DFT results

| Crystal | System | Method | Remark | Zero-point correction to the solution energy at the most stable site (from N2 gas) [eV] | Zero-point correction to the activation energy of diffusion [eV] |
|---|---|---|---|---|---|
| single N atom inserted into amorphous Ru50Ta50 | averaged over cells | r2SCAN | not checked against measurements; a most stable site has a host atom moved to another place, and a lower one may have been missed; a learned potential made the glass | 0.02 | -0.02 |